Crystal & Symmetry & Case & Functional & Result \\
\hline
Mn$_{2}$NiCo & Pmm2, No. 25 & - & SCAN & magnetization M 2.1 μ_B/atom \\
ordered Mg$_{0.75}$Zn$_{0.25}$O & R$\bar{3}$m, No. 166 & -2.25% equibiaxial strain in (10$\bar{1}$0), other strain components zero & DFT (PBEsol) & average nearest-neighbour interatomic distance 2.068 Å; distance from zinc to the closest atom in its first coordination shell 2.097 Å; largest Zn–ligand distance in the first coordination shell 2.124 Å \\